Simulation summary

PBEsol predicts that the (10-14) facet of zirconium palladium nitride Zr3Pd2N2 (space group No. 166) has a specific surface energy of 1.4 J m-2.